compound & symmetry & system & functional & remark & atomic spin population (Voronoi partitioning) [electrons] \\
\hline
diamond-cubic Ge & Fd-3m & Hg on Ge's site, at the measured lattice, charge 0, spin 1, about C3v symmetry, nucleus: Ge with 4 Ge at 2.42 to 2.45 Å, 4.1 Å from the atom with the most spin, mean of 3 alike & DD-PBE0 on HSE06 geometries & the ground state is unsure; probably depends on the cell's size; sensitive to the k-mesh & 0.010 \\